{"formula": "monoclinic IGZO (InGaZnO4)", "sg": "P2/m, No. 10", "case": "Mg-W pair (Mg_Zn–W_In), row-ordered Ga/Zn, charge state +3, at the In site coordinated by 6 O (2.15–2.21 Å)", "xc": "DFT-r2SCAN", "remark": "such values missed their lab check", "initial-state chemical shift of the oxygen 1s binding energy, referenced to the perfect lattice, for the atom with the higher value of 2 distinct kinds lying 3.0 Å from the centre of the defect [eV]": 1.76, "initial-state O 1s BE shift vs. pristine bulk (one atom, 3.1 Å from defect center) [eV]": 0.47, "initial-state O 1s BE shift vs. pristine bulk (one atom, 3.7 Å from defect center) [eV]": 1.38, "initial-state O 1s BE shift vs. pristine bulk (one atom, 3.8 Å from defect center) [eV]": 1.00}